Calculated properties

AgAuIn2O4 (P-6m2), electrons
functional: HSE06 with spin–orbit coupling
highest power factor normalised by the relaxation time at 300 K: 2.6 ×10¹⁰ W/(m K² s)
highest power factor normalised by the relaxation time at 600 K: 7.0 ×10¹⁰ W/(m K² s)
highest power factor normalised by the relaxation time at 900 K: 12 ×10¹⁰ W/(m K² s)